Calculated properties

Q: What does r2SCAN give for the (110) surface of Bi3Ga5O12 (space group Ia-3d)?
A: The E$_{surf}$ is 1.28 J m-2.

Task: estimate the r²SCAN+rVV10 result for the (110) facet of AgZn$_2$AlTe$_4$ (space group I$\bar{4}$2m).
Answer: E$_{surf}$ 0.44 J m-2

Q: What does PBEsol give for the (010) facet of Zr$_5$N$_2$ (space group C2/c)?
A: The E$_{surf}$ is 2.20 J m-2.

Task: estimate the r2SCAN result for the (110) surface of Nb3As (space group P42/n).
Answer: E$_{surf}$ 1.66 J m-2

Q: What does r2SCAN give for the (321) facet of Tl$_2$CdGeTe$_4$ (space group I$\bar{4}$2m)?
A: The E$_{surf}$ is 0.24 J m-2.

Q: What does PBEsol give for the (10-14) surface of MgMoN2 (space group P63/mmc)?
A: The E$_{surf}$ is 2.85 J m-2.

Q: What does r²SCAN+rVV10 give for the (102) facet of Ag$_2$InBSe$_4$ (space group I$\bar{4}$)?
A: The E$_{surf}$ is 0.46 J m-2.

Q: What does r2SCAN give for the (112) facet of CaAl$_2$Se$_4$ (space group Fddd)?
A: The E$_{surf}$ is 0.45 J m-2.

Task: estimate the r2SCAN result for the (20-3) surface of Mo2Pd3 (space group C2/m).
Answer: E$_{surf}$ 1.95 J m-2

Task: estimate the r2SCAN result for the (111) facet of TiNbOs (space group Cmcm).
Answer: E$_{surf}$ 2.95 J m-2

Task: estimate the r2SCAN result for the (20$\bar{2}$3) facet of W$_2$Ni$_3$Si (space group P6$_3$/mmc).
Answer: E$_{surf}$ 3.21 J m-2

Q: What does r2SCAN give for the (001) facet of Pd$_3$Cu$_2$ (space group P4/mmm)?
A: The E$_{surf}$ is 1.70 J m-2.

Q: What does r2SCAN give for the (110) facet of Ti$_4$InN (space group Cmcm)?
A: The E$_{surf}$ is 1.78 J m-2.

Q: What does r2SCAN give for the (211) surface of SrMg3Cd12Te16 (space group I-43m)?
A: The E$_{surf}$ is 0.43 J m-2.

Q: What does r2SCAN give for the (010) facet of Y$_2$IrO$_6$ (space group P2$_1$2$_1$2$_1$)?
A: The E$_{surf}$ is 1.11 J m-2.

Task: estimate the r2SCAN result for the (100) facet of rock-salt gadolinium monoxide.
Answer: E$_{surf}$ 0.96 J m-2

Q: What does r2SCAN give for the (20$\bar{2}$3) facet of Ta$_2$Ni$_3$Ge (space group P6$_3$/mmc)?
A: The E$_{surf}$ is 2.61 J m-2.

Q: What does r2SCAN give for the (103) facet of Pr$_2$CuAg (space group P4/mmm)?
A: The E$_{surf}$ is 0.99 J m-2.

Q: What does r2SCAN give for the (311) facet of Cr$_2$Ir (space group Fd$\bar{3}$m) (non-spin-polarized)?
A: The E$_{surf}$ is 3.24 J m-2.

Task: estimate the r2SCAN result for the (10$\bar{1}$0) facet of ScAgIn (space group P$\bar{6}$2m).
Answer: E$_{surf}$ 1.12 J m-2

Task: estimate the r2SCAN result for the (102) facet of HfZn$_8$Si$_7$Sb$_{16}$ (space group I$\bar{4}$) (remark: may be polar).
Answer: E$_{surf}$ 0.68 J m-2

Q: What does r2SCAN give for the (123) facet of Ag$_2$BeSnS$_4$ (space group I$\bar{4}$) (remark: may be polar)?
A: The E$_{surf}$ is 0.54 J m-2.

Q: What does r2SCAN give for the (100) surface of Ti7RuAl24 (space group P4/mmm)?
A: The E$_{surf}$ is 1.88 J m-2.

Q: What does r2SCAN give for the (001) facet of CuAl2-type diiron boride?
A: The E$_{surf}$ is 2.80 J m-2.